First-principles data

Ta2O5 (space group P-1); DFT-HSE06; calculated band gap E_g: 3.61 eV [lab value: Ta2O5 (phase not stated): band gap = 3.85 eV (crystalline)]
WMoTe4, ultrathin sheet, under an in-plane biaxial strain of +1%; HSE06@PBE; calculated band gap E_g: 1.55 eV
TaCr3VN5 (space group Cm), uniaxially strained by +3.6% along [010]; SCAN; calculated band gap E_g: 0.00 eV
Al8P3As5 (space group Pm); HSE06@PBE; calculated band gap E_g: 1.96 eV